Calculated properties

Compound  Symmetry  System  Theory  Remark  Isotropic ⁵⁵Mn hyperfine coupling a [MHz]  Axial ⁵⁵Mn hyperfine coupling b (A∥ = a + 2b) [MHz]
GaN  -  complex of substitutional indium on the gallium site and substitutional manganese on the gallium site, charge +1, spin 3/2, about C1 symmetry, nucleus: Mn with 4 N at 1.86 to 1.93 Å, part of the defect and with the most spin  PBEsol on HSE06 geometries  transition-metal guests' couplings missed their lab check; the orbital term is left out, and may be large  -82.0  -23.0
zinc-blende Si0.5Ge0.5  F-43m  substitutional manganese on the silicon site, an ordered alloy, charge -1, spin 2, about Cs symmetry, nucleus: Mn with 4 Ge at 2.46 to 2.52 Å, part of the defect and with the most spin  PBEsol on HSE06 geometries  transition-metal guests' couplings missed their lab check; may be spin-contaminated; the orbital term is left out, and may be large  -33.1  -7.54
rutile GeO2  -  substitutional manganese on the germanium site, charge -1, spin 2, about D2h symmetry, nucleus: Mn with 6 O at 1.92 to 2.04 Å, part of the defect and with the most spin  PBEsol on HSE06 geometries  transition-metal guests' couplings missed their lab check; the orbital term is left out, and may be large  -98.7  23.3
hexagonal La2O3  P-3m1  substitutional manganese on the lanthanum site, charge +2, spin 1, about C3v symmetry, nucleus: Mn with 4 O at 1.68 to 1.73 Å, part of the defect and with the most spin  PBEsol on HSE06 geometries  transition-metal guests' couplings missed their lab check; the orbital term is left out, and may be large  -96.5  44.4